Computed values

formula & case & functional & remark & electron optical effective mass along a from the rigid bands of the pristine host at equal carrier density [m₀] & rigid-band optical effective mass of the undoped host along the b axis at the same electron density [m₀] & optical effective mass along the c axis (undoped host, rigid bands, same electron concentration) [m₀] \\
\hline
MgZnO2 (Pmc21) with Mo on 3.12% of the Zn sites (6.6×10²⁰ cm⁻³) & ordered alloy, periodic array of neutral dopants, at the undoped r2SCAN lattice, site symmetry 1, no spin-orbit coupling & LAK on r²SCAN geometries & the same calculation in HSE06 missed its lab check; another form is close in energy, and other methods may prefer it & 0.432 & 0.449 & 0.442 \\
orthorhombic MgZnO2 (Pmc2₁) doped with Zr at 3.12% of the Mg sites, i.e. 6.6×10²⁰ Zr per cm³ & ordered-alloy model without spin-orbit coupling, periodic arrangement of neutral dopant atoms, undoped bulk r2SCAN cell dimensions & LAK on r²SCAN geometries & the same calculation in HSE06 missed its lab check & 0.496 & 0.514 & 0.505 \\